DFT results

compound & symmetry & theory & result \\
\hline
Sc9Sn2N8 & P-3m1 & r²SCAN & magnetization M 0.00 μB/atom \\
Fe5H9O49PbS12 & P1, #1 & r2SCAN+U+rVV10 & E_form -1.45 eV atom⁻¹ \\
Sr4SiTeSe & Cc & G0W0 from r2SCAN (with r2SCAN's spin-orbit coupling added) & calculated minimum direct band gap (G0W0+SOC) 1.83 eV; calculated ΔEg (direct minus fundamental, SOC-corrected G0W0) 0.00 eV \\
Ag7Au11In2(0001) surface & R-3m, #166 & RPA, on RPBE's structures & adsorption energy of OH in the random phase approximation 1.01 eV \\